{"formula": "amorphous InGaZnO4 of low density (4.75 g/cm³)", "case": "O atom (bonded to 1 Ga and 2 Zn; 2.66 Å from the defect) at an O vacancy holding one H (charge +1; as H on metal; the missing O was bonded to 1 In and 3 Zn; nearest metals Zn at 1.9 Å, In at 1.9 Å, Zn at 2.0 Å, Zn at 3.1 Å and Zn at 3.2 Å)", "xc": "r2SCAN", "remark": "not checked against measurements; a learned potential made the glass; without the cell's charged background, about 0.2 eV higher per unit of positive charge; with the core hole its sign may differ", "ΔEB(O 1s, initial state) with respect to the pristine-film O average [eV]": 0.05, "defect-induced initial-state shift in the O 1s binding energy of the same atom [eV]": 0.28}